Simulation summary

Compound, Case, Method, Remark, "Harmonic-oscillator adsorption free energy at 10 Pa, 200 °C [eV]", "Harmonic-oscillator adsorption free energy at 10 Pa, 300 °C [eV]", "Harmonic-oscillator adsorption free energy at 10 Pa, 400 °C [eV]"
cyclo[CH₂CH₂CH₂CHCH] on Si-terminated PtSi(011) (axes b < a < c), -, r²SCAN+rVV10//rev-vdW-DF2, the same calculation in rev-vdW-DF2 missed its lab check on binding energies, -0.77, -0.49, -0.21
cyclo[C(CHCH3)CHCHCHCH] adsorbed on Si-terminated NiSi2(111), -, rev-vdW-DF2, this method missed its lab check on binding energies, -0.74, -0.44, -0.14
"AlH₂(CH₃)(ads) on Al-terminated CuAl₂(001), θ phase", -, r²SCAN+rVV10//rev-vdW-DF2, the same calculation in rev-vdW-DF2 missed its lab check on binding energies, -0.83, -0.56, -0.30
adsorbed CHCOH on Cu(111), -, rev-vdW-DF2, this method missed its lab check on binding energies, -0.60, -0.33, -0.06
CF2CO adsorbed on Ir(211), -, RPBE//rev-vdW-DF2, the same calculation in rev-vdW-DF2 missed its lab check on binding energies, -0.65, -0.34, -0.04
SiI₂ adsorbate on Ru/Si-terminated RuSi(110) in the CsCl structure, -, optB88-vdW//rev-vdW-DF2, "the same calculation in rev-vdW-DF2 missed its lab check on binding energies; some starts fell apart, so it may be short-lived", -1.31, -1.05, -0.79
N(CH₃)₃ adsorbed on Al-terminated γ-TiAl(110), -, rev-vdW-DF2, this method missed its lab check on binding energies, 0.22, 0.47, 0.72
MoI₃ on Si-terminated h-MoSi₂(101̄1), -, rev-vdW-DF2, "this method missed its lab check on binding energies; the surface itself rearranges; some starts fell apart, so it may be short-lived", -2.94, -2.63, -2.33
(CH₃)₂NNH₂/ε-TaN(101̄1) (N-terminated surface), -, RPBE//rev-vdW-DF2, the same calculation in rev-vdW-DF2 missed its lab check on binding energies, 0.50, 0.77, 1.04
CH₂NH* on Si-terminated C54-TiSi₂(111), -, optB88-vdW//rev-vdW-DF2, the same calculation in rev-vdW-DF2 missed its lab check on binding energies, -0.36, -0.09, 0.18
Ni/Si-terminated NiSi(111) with adsorbed SiCl₃I, -, r²SCAN+rVV10//rev-vdW-DF2, the same calculation in rev-vdW-DF2 missed its lab check on binding energies, 0.67, 0.92, 1.17
"Si₂Cl₆ adsorption on Ni-terminated δ-Ni₂Si(100), axes ordered b < a < c", -, optB88-vdW//rev-vdW-DF2, the same calculation in rev-vdW-DF2 missed its lab check on binding energies, 0.17, 0.44, 0.70
Al/Ir-terminated IrAl(110) with adsorbed Al(CH₂CHCH₂)I₂, -, RPBE//rev-vdW-DF2, the same calculation in rev-vdW-DF2 missed its lab check on binding energies, -0.38, -0.06, 0.25
CH3I adsorbed on Mo(110), -, RPBE//rev-vdW-DF2, the same calculation in rev-vdW-DF2 missed its lab check on binding energies, 0.54, 0.76, 0.98
adsorbed HCHO on Co(0001), -, optB88-vdW//rev-vdW-DF2, the same calculation in rev-vdW-DF2 missed its lab check on binding energies, 0.23, 0.48, 0.74
surface-bound SiCl₃F on silicon-terminated tetragonal WSi₂(112), -, optB88-vdW//rev-vdW-DF2, the same calculation in rev-vdW-DF2 missed its lab check on binding energies, 0.71, 0.95, 1.18
SiI₃OH adsorbed on the (110) facet of Mo₃Si with Si as the terminating layer, -, RPBE//rev-vdW-DF2, the same calculation in rev-vdW-DF2 missed its lab check on binding energies, 0.69, 0.97, 1.26
CH₃NHCH₂CH₂N(CH₃)CH₃ adsorbed on the (111) facet of CoSi₂ with Si as the terminating layer, -, optB88-vdW//rev-vdW-DF2, the same calculation in rev-vdW-DF2 missed its lab check on binding energies, -0.18, 0.13, 0.44
adsorbed CF₄ on Rh(211), -, optB88-vdW//rev-vdW-DF2, the same calculation in rev-vdW-DF2 missed its lab check on binding energies, 0.79, 0.99, 1.19
SiBr₂ on Si-terminated TiSi(210) (b < c < a setting), -, optB88-vdW//rev-vdW-DF2, the same calculation in rev-vdW-DF2 missed its lab check on binding energies, -1.32, -1.06, -0.80
Co/Si-terminated CoSi(100) with adsorbed CO, -, optB88-vdW//rev-vdW-DF2, the same calculation in rev-vdW-DF2 missed its lab check on binding energies, -0.88, -0.65, -0.42
adsorbed C₂H₂ on Ru(101̄5), -, r²SCAN+rVV10//rev-vdW-DF2, the same calculation in rev-vdW-DF2 missed its lab check on binding energies, -2.47, -2.22, -1.97
TiF₃ adsorbed on the (110) facet of Al₃Ti with Al as the terminating layer, -, RPBE//rev-vdW-DF2, the same calculation in rev-vdW-DF2 missed its lab check on binding energies, -0.15, 0.13, 0.41
adsorbed CH₃ on W(110), -, RPBE//rev-vdW-DF2, the same calculation in rev-vdW-DF2 missed its lab check on binding energies, -0.86, -0.61, -0.36
Si-terminated IrSi(011) slab (axes b < a < c) carrying adsorbed PH₃, -, rev-vdW-DF2, this method missed its lab check on binding energies, 0.02, 0.26, 0.51
"CH₃C(CH₂)OH* on the Si-terminated RhSi(011) surface (MnP structure type, axes b < a < c)", -, optB88-vdW//rev-vdW-DF2, the same calculation in rev-vdW-DF2 missed its lab check on binding energies, 0.14, 0.40, 0.66
Al(N(CH3)2)2(acac) adsorbed on Al/Co-terminated CoAl(110), acac: acetylacetonate, r²SCAN+rVV10//rev-vdW-DF2, the same calculation in rev-vdW-DF2 missed its lab check on binding energies; the slab's lower magnetic state isn't used, -1.20, -0.82, -0.45
"SiCl₂* on ScSi(010) (Sc/Si termination, cell with c < a < b)", -, optB88-vdW//rev-vdW-DF2, the same calculation in rev-vdW-DF2 missed its lab check on binding energies, -2.01, -1.76, -1.51